Simulation summary

In2Ga2P3As (R3m), -3% uniaxial strain along [0001] by MACE-MPA-0 (machine-learned potential) -> cell volume per atom 24.1 Å^3/atom
Pb5CdS4Se2 (C2/m) by GGA-PBE -> E$_{form}$ -0.53 eV per atom